Calculated properties

With HSE06, we obtain for the (11-20) surface of Y2SiSe in R-3m (8.1 Å film) a WF of 3.78 eV.
With PBEsol, we obtain for Te substituting for S (site 1 of 3) in Zn2SSe in Cm (1 in 9) a substitutional energy of 1.01 eV.
With HSE06, we obtain for the (0001) face of Ni₃Pt₃Mo in P6₃/m (thickness t = 10.7 Å) (remark: doubtful: it includes the strain energy of another functional's geometry) a surface energy σ of 1.93 J/m^2.
With HSE06, we obtain for Cs substituting for Rb (4-fold site) in Rb2PdO2 in Cmc21 (1 in 12) a calculated width of the largest electronic gap close to EF of 3.016 eV and a calculated E_LUMO − E_HOMO of 3.016 eV.